Calculated properties

When As-doped Ge (Fd-3m, 3.4×10²⁰ cm⁻³, 0.781 at.% substitutional As) (periodic charge-neutral doping, pristine r2SCAN lattice constants, SOC not included, using the L-valley conduction band edge) is calculated with TASK on r2SCAN geometries (remark: not checked against measurements), the energy of the conduction valley at Γ relative to the band edge (undoped host) is -0.077 eV, the change on doping in the energy of the conduction valley at Γ relative to the band edge is -0.016 eV, the energy of the conduction valley at 0.81 of the way from Γ to X relative to the band edge (undoped host) is 0.439 eV and the change on doping in the energy of the conduction valley at 0.81 of the way from Γ to X relative to the band edge is -0.005 eV.